When a vacant N site (Va_N) in AlN (charge +2, spin 1/2, about C3v symmetry, nucleus: Al with 3 N at 1.82 Å, 3.66 Å from the atom with the most spin) is calculated with HSE06 (remark: the isotropic part lacks core polarization), the principal ²⁷Al hyperfine value (smallest in size) is -2.97 MHz, the principal ²⁷Al hyperfine value (middle in size) is -10.8 MHz and the principal ²⁷Al hyperfine value (largest in size) is -10.8 MHz.